Computed values

- Pt3S2Se4 (P3m1), neutral Pt vacancy (site 3 of 3), 36-atom cell: r2SCAN+D3(BJ) average DOS within approximately ±0.4 eV of the Fermi level 0.332 states/eV per atom
- PtAu (R-3m), neutral Au-on-Pt antisite, 32-atom cell: r2SCAN average DOS within approximately ±0.4 eV of the Fermi level 0.551 states/eV per atom
- PtPdSi2 (No. 11), neutral Si vacancy (site 1 of 2), cell size N_atoms = 32: PBEsol average DOS within approximately ±0.4 eV of the Fermi level 0.231 states/eV per atom
- TaRu2Al (No. 123), substitutional Nb impurity at the Ta site, 1/8 substitution: PBE average DOS within approximately ±0.4 eV of the Fermi level 0.263 states/eV per atom
- Ta2NbWMo2 (No. 35), substitutional Sn impurity at the Nb site, 1/4 substitution: PBEsol average DOS within approximately ±0.4 eV of the Fermi level 0.681 states/eV per atom
- ordered Si0.5Ge0.25Sn0.25 (No. 156), substitutional Sb impurity at the Sn site, 1/9 substitution: PBEsol average DOS within approximately ±0.4 eV of the Fermi level 0.146 states/eV per atom
- BAlSb2 (No. 160): PBEsol average DOS within approximately ±0.4 eV of the Fermi level 0.085 states/eV per atom
- Hf2CoCu (No. 123), neutral Hf antisite on the Co site, cell size N_atoms = 32: PBEsol average DOS within approximately ±0.4 eV of the Fermi level 0.950 states/eV per atom, degree of spin polarisation around EF 1.03 %, total spin magnetic moment of the cell 0.867 μB, largest atomic spin magnetic moment 0.367 μB
- TiW3Al2C2 (No. 156), substitutional Mo impurity at the W site (site 2 of 3), 1/12 substitution: PBEsol average DOS within approximately ±0.4 eV of the Fermi level 0.445 states/eV per atom
- Ti2CN (No. 166), substitutional O impurity at the C site, 1/7 substitution: vdW-DF-C09 average DOS within approximately ±0.4 eV of the Fermi level 0.312 states/eV per atom
- MoCrC2 (P63/mmc), Hf substituting for Mo, 1 in 8: LDA average DOS within approximately ±0.4 eV of the Fermi level 0.405 states/eV per atom
- Hf3ZrCN3 (R3m), neutral Zr-on-Hf antisite (site 3 of 3), 32-atom cell: PBE average DOS within approximately ±0.4 eV of the Fermi level 0.283 states/eV per atom
- GeSi8C3 (No. 156), neutral C vacancy (site 1 of 3), cell size N_atoms = 36: PBE average DOS within approximately ±0.4 eV of the Fermi level 0.211 states/eV per atom
- Pt5SSe5Te4 (Cm): r2SCAN+rVV10 average DOS within approximately ±0.4 eV of the Fermi level 0.253 states/eV per atom
- pyrite-type palladium diarsenide: r2SCAN average DOS within approximately ±0.4 eV of the Fermi level 0.214 states/eV per atom
- Ti3Co3GeSi2 (P31m), neutral Ti vacancy, 27-atom cell: r2SCAN average DOS within approximately ±0.4 eV of the Fermi level 0.657 states/eV per atom